First-principles data

MoB [I41/amd] was studied in PBEsol, where its e-ph resistivity at room temperature (I ∥ ab) equals 12.09 μΩ·cm, its c-axis electron-phonon resistivity at room temperature equals 16.00 μΩ·cm, its electron-phonon interaction constant lambda equals 0.382 and its electron MFP at room temperature equals 8.422 nm. When MoB (I41/amd) is measured, the resistivity is 45 μΩ cm (α, tetragonal) and the resistivity is 45 μΩ cm (α, 298 K).
AlYMgGe2 [P3m1, no. 156] was studied in PBEsol, where its e-ph resistivity at room temperature (I ∥ ab) equals 30.55 μΩ·cm, its c-axis electron-phonon resistivity at room temperature equals 61.09 μΩ·cm, its electron-phonon interaction constant lambda equals 0.204 and its electron MFP at room temperature equals 13.30 nm.
Within PBEsol, CuY2Mg [P4/mmm, no. 123] (cell parameters taken from MgY2Ag) is found to have an e-ph resistivity at room temperature (I ∥ ab) of 56.58 μΩ·cm, a c-axis electron-phonon resistivity at room temperature of 88.37 μΩ·cm, an electron-phonon interaction constant lambda of 0.604 and an electron MFP at room temperature of 2.524 nm.
Pt4HfYSi2 [P-6m2, no. 187] (cell parameters taken from YHfPt4Ga2) was studied in r2SCAN, where its e-ph resistivity at room temperature (I ∥ ab) equals 9.866 μΩ·cm, its c-axis electron-phonon resistivity at room temperature equals 150.3 μΩ·cm, its electron-phonon interaction constant lambda equals 0.193 and its electron MFP at room temperature equals 19.87 nm.
Within r2SCAN, Nb5As2P3 [P-6m2, no. 187] (remark: doubtful) is found to have an e-ph resistivity at room temperature (I ∥ ab) of 38.05 μΩ·cm, a c-axis electron-phonon resistivity at room temperature of 16.97 μΩ·cm, an electron-phonon interaction constant lambda of 0.090 and an electron MFP at room temperature of 18.78 nm.
SrPtAl2Si [I4mm] was studied in r2SCAN, where its e-ph resistivity at room temperature (I ∥ ab) equals 14.66 μΩ·cm, its c-axis electron-phonon resistivity at room temperature equals 23.19 μΩ·cm, its electron-phonon interaction constant lambda equals 0.355 and its electron MFP at room temperature equals 9.893 nm.
Within r2SCAN, AgCaSi3 [I4mm, no. 107] is found to have an e-ph resistivity at room temperature (I ∥ ab) of 21.54 μΩ·cm, a c-axis electron-phonon resistivity at room temperature of 103.8 μΩ·cm, an electron-phonon interaction constant lambda of 0.771 and an electron MFP at room temperature of 6.532 nm.
LaAuCuGa [R3m] was studied in r2SCAN, where its e-ph resistivity at room temperature (I ∥ ab) equals 45.04 μΩ·cm, its c-axis electron-phonon resistivity at room temperature equals 181.5 μΩ·cm, its electron-phonon interaction constant lambda equals 1.112 and its electron MFP at room temperature equals 3.144 nm.
Within r2SCAN, AlIn2Ti3 [P4/mmm, no. 123] (cell parameters taken from Sc3In2Al) is found to have an e-ph resistivity at room temperature (I ∥ ab) of 37.54 μΩ·cm, a c-axis electron-phonon resistivity at room temperature of 149.4 μΩ·cm, an electron-phonon interaction constant lambda of 0.417 and an electron MFP at room temperature of 3.231 nm.
ZnRhPtTi [I-4m2, no. 119] (cell parameters taken from TiPtNiZn) was studied in r2SCAN, where its e-ph resistivity at room temperature (I ∥ ab) equals 16.79 μΩ·cm, its c-axis electron-phonon resistivity at room temperature equals 4.632 μΩ·cm, its electron-phonon interaction constant lambda equals 0.225 and its electron MFP at room temperature equals 13.01 nm.
Within PBEsol, PdBaAs [P-6m2, no. 187] (remark: doubtful: two programs disagree under PBEsol) is found to have an e-ph resistivity at room temperature (I ∥ ab) of 25.00 μΩ·cm, a c-axis electron-phonon resistivity at room temperature of 366.9 μΩ·cm and an electron-phonon interaction constant lambda of 0.571.
Within r2SCAN, TiAl3-type Pd3In [I4/mmm] is found to have an e-ph resistivity at room temperature (I ∥ ab) of 4.852 μΩ·cm, a c-axis electron-phonon resistivity at room temperature of 3.643 μΩ·cm, an electron-phonon interaction constant lambda of 0.133 and an electron MFP at room temperature of 26.67 nm.
Within PBEsol, SnBa4P [P4/mmm, no. 123] (remark: doubtful) is found to have an e-ph resistivity at room temperature (I ∥ ab) of 82.48 μΩ·cm, a c-axis electron-phonon resistivity at room temperature of 87.33 μΩ·cm, an electron-phonon interaction constant lambda of 0.250 and an electron MFP at room temperature of 4.844 nm.
Ti4SbN2S [P-6m2, no. 187] was studied in r2SCAN, where its e-ph resistivity at room temperature (I ∥ ab) equals 29.65 μΩ·cm, its c-axis electron-phonon resistivity at room temperature equals 41.92 μΩ·cm, its electron-phonon interaction constant lambda equals 0.511 and its electron MFP at room temperature equals 4.938 nm.
D019 Ir3W was studied in r2SCAN, where its e-ph resistivity at room temperature (I ∥ ab) equals 19.63 μΩ·cm, its c-axis electron-phonon resistivity at room temperature equals 15.65 μΩ·cm, its electron-phonon interaction constant lambda equals 0.404 and its electron MFP at room temperature equals 6.694 nm.
HfTiCN [I-4m2, no. 119] was studied in r2SCAN, where its e-ph resistivity at room temperature (I ∥ ab) equals 17.67 μΩ·cm, its c-axis electron-phonon resistivity at room temperature equals 28.60 μΩ·cm, its electron-phonon interaction constant lambda equals 0.478 and its electron MFP at room temperature equals 6.139 nm.
Pd2LaSrAs2 [P-3m1, no. 164] was studied in r2SCAN, where its e-ph resistivity at room temperature (I ∥ ab) equals 14.78 μΩ·cm, its c-axis electron-phonon resistivity at room temperature equals 1009 μΩ·cm, its electron-phonon interaction constant lambda equals 0.254 and its electron MFP at room temperature equals 13.64 nm.
Y3SeS2 [P-3m1, no. 164] was studied in r2SCAN, where its e-ph resistivity at room temperature (I ∥ ab) equals 37.86 μΩ·cm, its c-axis electron-phonon resistivity at room temperature equals 39.96 μΩ·cm, its electron-phonon interaction constant lambda equals 0.784 and its electron MFP at room temperature equals 3.544 nm.
ScY3Ag2 [P4/mmm] (on the lattice of LaY3Ag2) was studied in PBEsol, where its e-ph resistivity at room temperature (I ∥ ab) equals 34.64 μΩ·cm, its c-axis electron-phonon resistivity at room temperature equals 165.6 μΩ·cm, its electron-phonon interaction constant lambda equals 0.386 and its electron MFP at room temperature equals 3.464 nm.
SnCuNi2 [I4/mmm, no. 139] was studied in r2SCAN, where its e-ph resistivity at room temperature (I ∥ ab) equals 9.145 μΩ·cm, its c-axis electron-phonon resistivity at room temperature equals 6.058 μΩ·cm, its electron-phonon interaction constant lambda equals 0.274 and its electron MFP at room temperature equals 12.19 nm.
Within r2SCAN, SrPdAg4 [P-6m2] is found to have an e-ph resistivity at room temperature (I ∥ ab) of 7.741 μΩ·cm, a c-axis electron-phonon resistivity at room temperature of 5.612 μΩ·cm, an electron-phonon interaction constant lambda of 0.192 and an electron MFP at room temperature of 22.83 nm.
CuRu2Ta [I-4m2, no. 119] was studied in r2SCAN (remark: doubtful), where its e-ph resistivity at room temperature (I ∥ ab) equals 84.72 μΩ·cm, its c-axis electron-phonon resistivity at room temperature equals 108.2 μΩ·cm, its electron-phonon interaction constant lambda equals 1.291 and its electron MFP at room temperature equals 1.462 nm.
AgPd5Se [P4/mmm, no. 123] was studied in r2SCAN, where its e-ph resistivity at room temperature (I ∥ ab) equals 13.97 μΩ·cm, its c-axis electron-phonon resistivity at room temperature equals 10.05 μΩ·cm, its electron-phonon interaction constant lambda equals 0.212 and its electron MFP at room temperature equals 12.61 nm.
Within r2SCAN, InTi2NbB [P4/mmm, no. 123] is found to have an e-ph resistivity at room temperature (I ∥ ab) of 93.18 μΩ·cm, a c-axis electron-phonon resistivity at room temperature of 68.64 μΩ·cm, an electron-phonon interaction constant lambda of 0.606 and an electron MFP at room temperature of 2.119 nm.